Computed values

| Formula | Symmetry | Theory | Remark | Bulk over shear modulus | Longitudinal sound speed [km/s] | Transverse sound speed [km/s] | Mean sound speed [km/s] | Debye temperature [K] | Minimum lattice thermal conductivity [W/(m K)] |
|---|---|---|---|---|---|---|---|---|---|
| Gd₃AlO | Pm3̄m, No. 221 | DFT (r2SCAN) | metallic, and in good metals electrons carry most of the heat | 1.65 | 4.43 | 2.57 | 2.85 | 303 | 0.68 |